Simulation summary

Q: What does r2SCAN meta-GGA give for D022 vanadium trialuminide (space group I4/mmm) (+1.6% uniaxial strain along [100], other dimensions held)?
A: The mean distance to the closest neighbouring atom is 2.669 Å, the shortest Al nearest-neighbour distance is 2.669 Å and the maximum distance from Al to its first-shell neighbors is 2.809 Å.

Q: What does GGA-PBEsol give for Ta3Co5 (space group Cmmm)?
A: The aggregate shear-wave velocity VS is 2.279 km/s and the θD from the mean sound velocity is 327.6 K.